## Nb2Ru3Al (space group P4/mmm), (110) surface, 6.6 Å film
MS0 results
work function: 4.6 eV